Calculated properties

hexagonal gallium mononitride, N self-interstitial next to a P-for-N substitution, charge state 0, Cs symmetry; RPBE at r2SCAN's lattice; N–P bond length at the defect 1.633 Å